Calculated properties

According to HSE06 on r²SCAN+rVV10 geometries, a free-standing (0001) film of 2 cation layers cut from wurtzite (P63mc) AlN (2×2 cell, with 3 × (F⁻ added on the positive face and H⁺ added on the negative face) per 33 Å² cell) (remark: not checked against measurements) has a surface energy σ (mean of both faces, relative to the crystal and free HF at 0 K) of -0.08 J m-2 and an energy relative to bulk wurtzite (P63mc) and isolated HF at 0 K of -40.8 meV per cation.
According to r²SCAN+rVV10, initially bare amorphous Al2O3, after replacing 5.4 O per nm² by 2 Br each (1.11 nm² cell) (remark: a rebuilt layer, which a real surface needn't reach; from a provisional projection; one patch of a glass that a learned potential made; the slab may be too thin) has an average ICOHP of the intact Al–O back bonds before surface modification (lifted surface Al bonded to 1 added Br) of -5.91 eV and an average ICOHP of the intact Al–O back bonds after modification for a lifted surface Al atom bonded to 1 added Br of -5.56 eV.
According to PBEsol on r²SCAN+rVV10 geometries, a wurtzite-phase Al0.86Sc0.14N (0001) layer between two grounded N-terminated MoN (0001) contacts (8-cation-layer monodomain film, minority cations ordered in zigzag chains, sharp interfaces, NiAs-structure MoN electrodes strained to the film lattice) (remark: the same calculation in r2SCAN+rVV10 missed its lab check; an electrode reconstructed; sensitive to spin; includes any change in the interface's bonding) has a change in the interfacial barrier EC − EF on ferroelectric switching (P away from minus toward the electrode) of -0.68 eV.
According to r²SCAN ΔSCF on HSE06 geometries, an O atom (bonded to 3 Al at 1.75 to 1.85 Å; 3.1 Å from the defect's centre; 1.9 Å into the amorphous Al2O3 from the interface) at an As dangling bond (backed by two Ga and one As) (charge -1; 0.7 Å into the GaAs from the interface) in a stack of Al2O3 on As-terminated GaAs(001) (remark: atoms' shifts narrowly missed their lab check; one small model of the interface) has an O 1s chemical shift relative to the same atom in the absence of the defect of -0.76 eV.
At the HSE06 (relaxed in HSE06) level, substitutional F on the O site in amorphous In-Zn-O (In:Zn = 5:1) (at an O position whose bonds measured 1.86 and 1.98 Å to Zn and 2.04 Å to In before the defect was introduced) (remark: a learned potential made the glass; not checked against measurements; one site in one model) shows a Fermi level, counted upwards from the conduction band minimum, at which the ion takes two electrons and parts into a neutral O vacancy and a distant ion (charge +1) of 0.41 eV.
According to DFT (r2SCAN), Ir dissolved in TaN in P-6m2, #187 (rich limits from the elemental reference phases or the onset of spontaneous vacancy formation, neglecting secondary compound phases) (remark: this method missed its lab check) has a Ta-rich equilibrium activation enthalpy of diffusion via V_N, with its most stable site as the zero of energy of 7.95 eV and an equilibrium activation energy Q for diffusion via N vacancies in the N-rich limit, measured from its lowest-energy site of 15.91 eV.
At the hybrid DFT (HSE06) level, the F_O–Hf_Si pair in alpha-quartz SiO2 in P3_221, #154 (total magnetic moment 0 μB for q = +1 and 1 μB for q = 0, metastable configuration at q = 0) (remark: it has rearranged away from the named sites; one charge is never the lowest (negative U)) shows a transition level ε(0/+) measured from the VBM of 6.30 eV and a transition level ε(0/+) measured down from the CBM of 1.53 eV.
According to HISS, Ta on Hf's site next to interstitial H in monoclinic HfO2 in P21/c (net spin 0 μB at charge 0 and 1 μB at charge -1) (remark: this method missed its lab check) has a transition level ε(-/0) measured from the VBM of 5.56 eV and a transition level ε(-/0) measured down from the CBM of 1.02 eV.